HSE06+SOC run on ordered LiTa0.5Nb0.5O3 (space group R3, no. 146), hole carriers finished: Seebeck coefficient at 300 K (doping 1e+18 per cm³) = 674 μV/K, Seebeck coefficient at 300 K (doping 1e+19 per cm³) = 477 μV/K, Seebeck coefficient at 300 K (doping 1e+20 per cm³) = 292 μV/K, Seebeck coefficient at 300 K (doping 1e+21 per cm³) = 156 μV/K
DFT-r2SCAN run on CaO6Y2Zr (space group R3, no. 146) (remark: signs depend on the cell's orientation) finished: electrons' part of the Pockels coefficient (r11) = -0.24 pm/V, electrons' part of the Pockels coefficient (r33) = -0.05 pm/V, electrons' part of the Pockels coefficient (r13) = -0.08 pm/V, electrons' part of the Pockels coefficient (r51) = -0.09 pm/V, electrons' part of the Pockels coefficient (r41) = 0.00 pm/V, electrons' part of the Pockels coefficient (r22) = 0.07 pm/V
r2SCAN+U run on BaMgVF6 (space group P-31c) finished: vibrational free energy (50 K) = 48 meV/atom, vibrational free energy (100 K) = 45 meV/atom, vibrational free energy (200 K) = 31 meV/atom, vibrational free energy (298 K) = 8 meV/atom, vibrational free energy (600 K) = -101 meV/atom, vibrational free energy (1000 K) = -304 meV/atom
DFT-r2SCAN run on Na2PtF6 (space group P321), at 300 K finished: cubic forces at classical thermal displacements percent of harmonic = 19, four phonon percent of heat carrying phonons scattering = 30, tunnelling percent of conductivity = 38
HSE06+SOC run on C2H5KN3O4PS (space group P-1, no. 2), mobile electrons finished: Seebeck coefficient at 600 K (doping 1e+18 per cm³) = -727 μV/K, Seebeck coefficient at 600 K (doping 1e+19 per cm³) = -529 μV/K, Seebeck coefficient at 600 K (doping 1e+20 per cm³) = -330 μV/K, Seebeck coefficient at 600 K (doping 1e+21 per cm³) = -125 μV/K
DFT-r2SCAN run on CsH2PO4 (space group P21) finished: rms displacement along one axis at 298 K (Cs) = 0.168 Å, rms displacement along one axis at 298 K (H) = 0.189 Å, rms displacement along one axis at 298 K (P) = 0.145 Å, rms displacement along one axis at 298 K (O) = 0.194 Å
DFT-r2SCAN run on MnSc2Se4 (space group C2/m, no. 12), at 600 K finished: lattice thermal conductivity within one 100 nm grain (a) = 0.94 W/(m K), lattice thermal conductivity within one 100 nm grain (b) = 1.7 W/(m K), lattice thermal conductivity within one 100 nm grain (c) = 1.2 W/(m K)
r2SCAN+U run on NiO9S3 (space group Cc, no. 9) finished: energy above hull = 43 meV/atom, density = 2.75 g/cm³
HSE06+SOC run on KVO2(SeO4)·3H2O (space group P21, no. 4), hole carriers (remark: The holes are so heavy that they may hop rather than move in bands, which the calculation assumes) finished: Seebeck coefficient at 900 K (doping 1e+18 per cm³) = 818 μV/K, Seebeck coefficient at 900 K (doping 1e+19 per cm³) = 620 μV/K, Seebeck coefficient at 900 K (doping 1e+20 per cm³) = 422 μV/K, Seebeck coefficient at 900 K (doping 1e+21 per cm³) = 221 μV/K
r2SCAN+SOC run on CsNbO8P2 (space group C2/m, no. 12), hole carriers (remark: The holes are so heavy that they may hop rather than move in bands, which the calculation assumes) finished: Seebeck coefficient at 300 K (doping 1e+18 per cm³) = 716 μV/K, Seebeck coefficient at 300 K (doping 1e+19 per cm³) = 518 μV/K, Seebeck coefficient at 300 K (doping 1e+20 per cm³) = 319 μV/K, Seebeck coefficient at 300 K (doping 1e+21 per cm³) = 121 μV/K
DFT-r2SCAN run on F6O4SnZr3 (space group Fm-3m, no. 225) finished: bulk modulus = 174 GPa
r2SCAN+SOC run on GaGeSb (space group P-3m1) (remark: The undoped crystal's own electrons and holes change the coefficient by 10 μV/K or more up to 10²⁰ per cm³ at 300 K, up to 10²⁰ at 600 K and up to 10²⁰ at 900 K, and the second set's often at heavier doping and lower temperature too. Those values hang on the overlap, and on giving electrons and holes the same relaxation time. r2SCAN can close a real gap. HSE06 gives these bands no gap) finished: undoped Seebeck coefficient (a, 300 K) = -14 μV/K, undoped Seebeck coefficient (a, 600 K) = -21 μV/K, undoped Seebeck coefficient (a, 900 K) = -23 μV/K, undoped Seebeck coefficient (c, 300 K) = 62 μV/K, undoped Seebeck coefficient (c, 600 K) = 101 μV/K, undoped Seebeck coefficient (c, 900 K) = 114 μV/K
HSE06+SOC run on BaO7Te2Zn (space group Ama2, no. 40), mobile electrons finished: Seebeck coefficient at 900 K (doping 1e+18 per cm³) = -685 μV/K, Seebeck coefficient at 900 K (doping 1e+19 per cm³) = -486 μV/K, Seebeck coefficient at 900 K (doping 1e+20 per cm³) = -287 μV/K, Seebeck coefficient at 900 K (doping 1e+21 per cm³) = -87 μV/K
HSE06+SOC run on Sr2ZnSbP (space group Cmc21), electrons finished: Seebeck coefficient at 600 K (doping 1e+18 per cm³) = -542 μV/K, Seebeck coefficient at 600 K (doping 1e+19 per cm³) = -362 μV/K, Seebeck coefficient at 600 K (doping 1e+20 per cm³) = -168 μV/K, Seebeck coefficient at 600 K (doping 1e+21 per cm³) = -34 μV/K
DFT-r2SCAN run on AsBaO6Sb (space group P312, no. 149) finished: rms displacement at 298 K (Ba, c) = 0.076 Å, rms displacement at 298 K (Ba, perpendicular to c) = 0.099 Å, rms displacement at 298 K (Sb, c) = 0.079 Å, rms displacement at 298 K (Sb, perpendicular to c) = 0.062 Å, rms displacement at 298 K (As, c) = 0.079 Å, rms displacement at 298 K (As, perpendicular to c) = 0.063 Å
r2SCAN+rVV10 run on 1T-platinum diselenide, at 300 K finished: cubic forces at classical thermal displacements percent of harmonic = 14, four phonon percent of heat carrying phonons scattering = 4, tunnelling percent of conductivity = 0.00
DFT-r2SCAN run on Ca6N5V (space group P63/mcm, no. 193), at 300 K finished: frequency below which heat is carried (50%) = 69 cm-1, frequency below which heat is carried (90%) = 214 cm-1
DFT-HSE06 run on Ba4Ga4Se12Sn (space group P-421c, no. 114) finished: electronic permittivity = 5.82, refractive index = 2.41, birefringence = 0.062, reflectance below the gap = 0.171, electronic polarisability = 89.1 Å³ per formula unit
DFT-r2SCAN run on schiavinatoite (BNbO4), at 300 K finished: median free path (heat carriers) = 110 nm, median speed (heat carriers) = 5.0 km/s, median lifetime (heat carriers) = 20 ps
r2SCAN+SOC run on α-zirconium oxide phosphate (space group C2/m, no. 12), hole carriers finished: Seebeck coefficient at 300 K (doping 1e+18 per cm³) = 708 μV/K, Seebeck coefficient at 300 K (doping 1e+19 per cm³) = 510 μV/K, Seebeck coefficient at 300 K (doping 1e+20 per cm³) = 313 μV/K, Seebeck coefficient at 300 K (doping 1e+21 per cm³) = 129 μV/K
HSE06+SOC run on N2ScY (space group P4/mmm, no. 123), mobile electrons finished: Seebeck coefficient at 300 K (doping 1e+18 per cm³) = -451 μV/K, Seebeck coefficient at 300 K (doping 1e+19 per cm³) = -256 μV/K, Seebeck coefficient at 300 K (doping 1e+20 per cm³) = -94 μV/K, Seebeck coefficient at 300 K (doping 1e+21 per cm³) = -23 μV/K
r2SCAN+rVV10 and r2SCAN run on Ca4P2Te (space group I-42d, no. 122) finished: strongest Raman line = 137 cm-1, strongest Raman line percent of area = 25, strongest Raman line efficiency = 350 ×10⁻⁹ per cm per sr, total Raman efficiency = 1400 ×10⁻⁹ per cm per sr, mean electronic permittivity = 7.62
r2SCAN+SOC run on Cu3PO4 (space group I-42m), electrons (remark: The undoped crystal's own electrons and holes change the coefficient by 10 μV/K or more up to 10²⁰ per cm³ at 300 K, up to 10²⁰ at 600 K and up to 10²⁰ at 900 K, and the second set's often at heavier doping and lower temperature too. Those values hang on the overlap, and on giving electrons and holes the same relaxation time. r2SCAN can close a real gap. HSE06 gives these bands a gap of 1.26 eV) finished: Seebeck coefficient at 600 K (doping 1e+18 per cm³) = -28 μV/K, Seebeck coefficient at 600 K (doping 1e+19 per cm³) = -29 μV/K, Seebeck coefficient at 600 K (doping 1e+20 per cm³) = -33 μV/K, Seebeck coefficient at 600 K (doping 1e+21 per cm³) = -32 μV/K
r2SCAN+SOC run on Ba2V2O7 (space group P-1), holes (remark: The holes are so heavy that they may hop rather than move in bands, which the calculation assumes) finished: Seebeck coefficient at 600 K (doping 1e+18 per cm³) = 783 μV/K, Seebeck coefficient at 600 K (doping 1e+19 per cm³) = 585 μV/K, Seebeck coefficient at 600 K (doping 1e+20 per cm³) = 386 μV/K, Seebeck coefficient at 600 K (doping 1e+21 per cm³) = 188 μV/K